Q: What does r²SCAN give for ordered Ba0.5Sr2.5SiO5 (Fmm2) (ε_biax = -3.6% in the (001) plane)?
A: The average volume per atom is 14 Å3/atom.